Computed values

orthorhombic PtCu5(010) surface (No. 65), 5.4 Å film
functional: PBEsol
surface energy: 1.88 J/m2

rhombohedral LuScPCl(11-20) surface (No. 160), 7.6 Å film
functional: WC
remark: doubtful: it includes the strain energy of another functional's geometry
surface energy: 1.14 J/m2

orthorhombic HfNiSi2(100) surface (No. 31), 5.8 Å film
functional: PBEsol
remark: doubtful: it includes the strain energy of another functional's geometry
surface energy: 1.77 J/m2

byströmite (magnesium antimonate), (100) surface plane, 7.1 Å film
functional: PET-OMat-S+D3(BJ) (machine-learned potential)
surface energy: 1.53 J/m2

orthorhombic TaW2(001) surface (No. 69), 13.5 Å film
functional: MACE-MPA-0 (machine-learned potential)
surface energy: 3.38 J/m2

hexagonal MnCo(11-20) surface (No. 187), 3.7 Å film
functional: WC
remark: doubtful: it includes the strain energy of another functional's geometry
surface energy: 3.94 J/m2

beta-Si3N4 (P63/m), (0001) surface, 7.3 Å film
functional: LDA
remark: doubtful: it includes the strain energy of another functional's geometry
surface energy: 3.07 J/m2
measured: Si3N4 (phase not stated): mean surface energy 1.8 J/m² (clean powder)

orthorhombic Ga2NP(100) surface (No. 31), 3.5 Å film
functional: PBEsol
surface energy: 0.51 J/m2

RuGeS (Pmn21), (100) surface, 4.5 Å film
functional: r2SCAN
remark: doubtful: it includes the strain energy of another functional's geometry
surface energy: 1.52 J/m2

monoclinic Na6ZnGe2(010) surface (No. 12), 5.2 Å film
functional: PBEsol+D3(BJ)
remark: doubtful: it includes the strain energy of another functional's geometry
surface energy: 0.52 J/m2

monoclinic PtPd2Hg(010) surface (No. 12), 8.7 Å film
functional: PBE
surface energy: 1.20 J/m2

monoclinic FePtGeSi(100) surface (No. 4), 4.7 Å film
functional: PBE
remark: doubtful
surface energy: 0.94 J/m2

Pt2Sn3 (P63/mmc), (0001) surface, 19.5 Å film
functional: PET-OMAD-S (machine-learned potential)
surface energy: 0.85 J/m2

tetragonal MgCd4Se2Te3(100) surface (No. 119), 6.7 Å film
functional: r2SCAN
remark: doubtful: it includes the strain energy of another functional's geometry
surface energy: 0.35 J/m2

monoclinic hafnium zirconate(010) surface (No. 7), 15.2 Å film
functional: PBEsol
remark: doubtful: it includes the strain energy of another functional's geometry
surface energy: 1.93 J/m2

PtPd2 (I4/mmm), (001) surface, 11.9 Å film
functional: PBE
surface energy: 1.55 J/m2